DFT results

Q: What does HISS give for a (100)-oriented surface of SnTiZr in I4/mmm, No. 139 (7.9 Å thick layer) (remark: doubtful: it includes the strain energy of another functional's geometry)?
A: The surface formation energy is 2.0 J/m^2.

Task: estimate the r2SCAN meta-GGA result for a (11-20)-oriented surface of CrF6MgRb in P312, No. 149 (10.5 Å thick layer).
Answer: surface formation energy 0.7 J/m^2

Task: estimate the SevenNet-l3i5 (machine-learned potential) result for the (10-10) surface of Y2HfN3 in P-3m1 (8.6 Å film).
Answer: surface formation energy 1.8 J/m^2

Task: estimate the DFT (PBEsol) result for the (11-20) surface of Pb5Se2Te3 in R-3m (6.7 Å film).
Answer: surface formation energy 0.5 J/m^2

Q: What does HISS give for a (100)-oriented surface of Bi2CuU in P4/nmm, No. 129 (6.8 Å thick layer) (remark: not the ground state; doubtful: it includes the strain energy of another functional's geometry)?
A: The surface formation energy is 0.5 J/m^2.

Task: estimate the DFT (PBEsol) result for the (001) surface of Ti2TaGe6 in C222 (13.5 Å film).
Answer: surface formation energy 1.8 J/m^2

Q: What does DFT (PBEsol) give for the (10-11) surface of Ni2AuSn4 in R-3m (10.9 Å film)?
A: The surface formation energy is 0.9 J/m^2.

Q: What does DFT-LDA give for a (110)-oriented surface of B2 AlOs (6.4 Å thick layer)?
A: The surface formation energy is 2.8 J/m^2.

Q: What does HSE06 hybrid DFT give for a (10-10)-oriented surface of AlRuZr in P-62m, No. 189 (14.7 Å thick layer) (remark: doubtful: it includes the strain energy of another functional's geometry)?
A: The surface formation energy is 1.9 J/m^2.

Task: estimate the DFT-LDA result for a (11-20)-oriented surface of calcium metagermanate in R-3, No. 148 (10.3 Å thick layer) (remark: doubtful: it includes the strain energy of another functional's geometry).
Answer: surface formation energy 1.2 J/m^2

Task: estimate the HSEsol+SOC result for the (10-10) surface of Ta2AlC MAX phase in P63/mmc (5.3 Å film) (remark: doubtful: it includes the strain energy of another functional's geometry).
Answer: surface formation energy 3.1 J/m^2

Task: estimate the SevenNet-l3i5 (machine-learned potential) result for a (010)-oriented surface of MgS2TeZn2 in Imm2, No. 44 (10.2 Å thick layer).
Answer: surface formation energy 0.4 J/m^2